When the reactant complex of the gas-phase insertion MoHCp(CO)3 + SiF2 → Mo(SiHF2)Cp(CO)3 (singlet) is calculated with ωB97X-D3(BJ), the Mo-H internuclear distance for the bond broken in going from reactants to products is 1.73 Å, the MBO of the Mo–H bond that breaks in the reaction is 0.62, the distance between the Mo and Si atoms that become bonded in the reaction is 3.58 Å, the Mo-Si Mayer bond order (bond formed by the reaction) is 0.17, the distance between the Si and H atoms that become bonded in the reaction is 2.00 Å and the Si-H Mayer bond order (bond formed by the reaction) is 0.25.

We ran ωB97X-D3(BJ) on the transition state of the gas-phase ligand exchange MoHCp(CO)3 + Zn(C2H5)2 → Mo(C2H5)Cp(CO)3 + ZnH(C2H5) (via the spin-singlet route) and found that its breaking molybdenum–hydrogen bond distance is 2.43 Å, its MBO(Mo–H) for the breaking bond is 0.19, its breaking zinc–carbon bond distance is 2.21 Å, its MBO(Zn–C) for the breaking bond is 0.41, its incipient Mo–C bond distance is 3.04 Å and its Mo–C Mayer bond order (forming bond) is 0.34.